Hg<sub>2</sub>SiGeN<sub>4</sub> (P3m1), m/n superlattice, m = 1, n = 1 / PBEsol (remark: doubtful) / mean distance from Ge to its nearest neighbour: 1.751 Å
Sn<sub>2</sub>Ge<sub>2</sub>SSe<sub>2</sub>Te (Pm), m/n superlattice, m = 4, n = 4 / rev-vdW-DF2 / mean distance from Ge to its nearest neighbour: 2.532 Å / mean distance from Sn to its nearest neighbour: 2.725 Å